DFT results

tetragonal Cu5Rh (space group No. 123), (110) surface plane, t_film = 7.3 Å; r2SCAN+rVV10; surface energy 2.2 J/m^2
tetragonal ordered Ba0.5Sr0.5PtAl6 (space group No. 139); r2SCAN; formation energy per atom -0.5 eV per atom
Be12W (space group I4/mmm), neutral Be vacancy (12-fold site), 52-atom cell; r2SCAN; average DOS within approximately ±0.4 eV of the Fermi level 0.150 states/eV per atom
Zr3S (space group I-4), (100) surface, 10.7 Å film; r2SCAN; vacuum work function 3.3 eV
monoclinic Ni3Ru4 (space group No. 12); PBEsol; Debye temperature from elastic constants 530.7 K
tetragonal Ga3AuSc4 (space group No. 123), (110) surface plane, t_film = 4.7 Å; r2SCAN; ⟨d_NN⟩ 2.821 angstrom; vertical distance between the film's topmost and bottommost nuclei 2.656 angstrom; shortest interatomic distance 2.744 angstrom
monoclinic Ni2FePt2Si2 (space group No. 12); AM05; magnetic moment per atom 0.3 μB per atom
tetragonal ordered SrZr0.5Ti0.5O3 (space group No. 87), (100) surface plane, t_film = 5.6 Å; HSE06; E_vac − E_CBM 1.4 eV